Computed values

B8N6PAs (Pmm2), external pressure of 3 GPa
functional: PBE+D3(BJ)
longest N–neighbour distance in the first coordination sphere: 1.595 angstrom
ΔV/V0: -7.148 %

La2WMoN6 (Pmm2), +1.2% uniaxial strain along [010]
functional: DFT (PBE)
longest N–neighbour distance in the first coordination sphere: 2.027 angstrom
average Poisson strain: -0.798 %

InGa5N6 (Cm), under biaxial strain of -2% in the (001) plane
functional: DFT (PBE)
longest N–neighbour distance in the first coordination sphere: 2.143 angstrom
out-of-plane strain normal to (001): 1.479 %

ordered Mo0.375W0.625N (C2/m), -1.2% axial strain in the [001] direction
functional: DFT (PBE)
longest N–neighbour distance in the first coordination sphere: 2.201 angstrom
average Poisson strain: 0.339 %

ordered Sc0.75In0.25N (C2/m), under biaxial strain of +2.25% in the (001) plane
functional: DFT (PBE)
longest N–neighbour distance in the first coordination sphere: 2.401 angstrom
out-of-plane strain normal to (001): -1.432 %

Sn3Ge2SiN8 (Pm), -2% biaxial strain in the (001) plane
functional: r2SCAN meta-GGA
longest N–neighbour distance in the first coordination sphere: 2.077 angstrom
out-of-plane strain normal to (001): 1.905 %

SnGe3Si2N8 (Pm), under biaxial strain of +1% in the (001) plane
functional: DFT (PBEsol)
longest N–neighbour distance in the first coordination sphere: 2.011 angstrom
out-of-plane strain normal to (001): -0.748 %

Hf2W2N5 (C2/m), under biaxial strain of +1.5% in the (001) plane
functional: DFT-LDA
longest N–neighbour distance in the first coordination sphere: 2.237 angstrom
out-of-plane strain normal to (001): -1.095 %

CrMoN2 (Pmm2)
functional: DFT (PBEsol)
longest N–neighbour distance in the first coordination sphere: 2.117 angstrom

CrNb2CN2 (Immm), under biaxial strain of +2.4% in the (001) plane
functional: DFT (PBEsol)
longest N–neighbour distance in the first coordination sphere: 2.271 angstrom
out-of-plane strain normal to (001): -1.808 %

WMoN3F3 (Cm), under biaxial strain of -2.4% in the (100) plane
functional: DFT (PBEsol)
longest N–neighbour distance in the first coordination sphere: 1.849 angstrom
out-of-plane strain normal to (100): 0.620 %

La8N4S3Se3 (Pm), under biaxial strain of -2.25% in the (001) plane
functional: DFT (PBEsol)
longest N–neighbour distance in the first coordination sphere: 2.417 angstrom
out-of-plane strain normal to (001): 1.878 %

In3AlB2N6 (Cm), external pressure of 10 GPa
functional: r2SCAN meta-GGA
longest N–neighbour distance in the first coordination sphere: 1.822 angstrom
ΔV/V0: -5.236 %

Sn2Ge3SiN8 (Cm), +1.2% uniaxial strain along [001]
functional: DFT (PBEsol)
longest N–neighbour distance in the first coordination sphere: 2.145 angstrom
average Poisson strain: -0.267 %

B2NAs (C2/m), under biaxial strain of -1% in the (001) plane
functional: rVV10
longest N–neighbour distance in the first coordination sphere: 1.525 angstrom
out-of-plane strain normal to (001): 0.282 %

Sc4In2GaAlN8 (Cm), +4.5% axial strain in the [010] direction
functional: DFT (PBEsol)
longest N–neighbour distance in the first coordination sphere: 2.381 angstrom
average Poisson strain: -0.886 %

Al6N3PAs2 (Cm), -4.5% axial strain in the [001] direction
functional: DFT (PBEsol)
longest N–neighbour distance in the first coordination sphere: 2.043 angstrom
average Poisson strain: 1.466 %

TiMoN (Imma), -0.5% axial strain in the [010] direction
functional: DFT (PBEsol)
longest N–neighbour distance in the first coordination sphere: 2.117 angstrom
average Poisson strain: 0.165 %

ordered Hf1.5Zr0.5N (Amm2), under biaxial strain of +1.5% in the (100) plane
functional: DFT (PBE)
longest N–neighbour distance in the first coordination sphere: 2.311 angstrom
out-of-plane strain normal to (100): -0.737 %

Si5GeN8 (Pm), -1.2% uniaxial strain along [010]
functional: DFT (PBEsol)
longest N–neighbour distance in the first coordination sphere: 1.832 angstrom
average Poisson strain: 0.230 %

ordered Si0.5Ge2.5N4 (Pm), under biaxial strain of -1.5% in the (001) plane
functional: r2SCAN meta-GGA
longest N–neighbour distance in the first coordination sphere: 1.861 angstrom
out-of-plane strain normal to (001): 1.156 %

GaBN2 (Pmm2), at 1.5 GPa
functional: r²SCAN+rVV10
longest N–neighbour distance in the first coordination sphere: 1.553 angstrom
ΔV/V0: -3.528 %

HfSi2N4 (Cc), external pressure of 6 GPa
functional: DFT (PBEsol)
longest N–neighbour distance in the first coordination sphere: 1.891 angstrom
ΔV/V0: -2.894 %

LaY3N4 (Cmmm), under biaxial strain of -2% in the (001) plane
functional: DFT (PBEsol)
longest N–neighbour distance in the first coordination sphere: 2.522 angstrom
out-of-plane strain normal to (001): 1.267 %

ZrTiN (Cmmm)
functional: DFT (PBE)
longest N–neighbour distance in the first coordination sphere: 2.249 angstrom

HfZr3TiN5 (Cm), +1.2% axial strain in the [001] direction
functional: DFT (PBEsol)
longest N–neighbour distance in the first coordination sphere: 2.335 angstrom
average Poisson strain: -0.353 %

Li4ScNbN4 (P2/m), -2% axial strain in the [100] direction
functional: DFT (PBEsol)
longest N–neighbour distance in the first coordination sphere: 2.218 angstrom
average Poisson strain: 0.284 %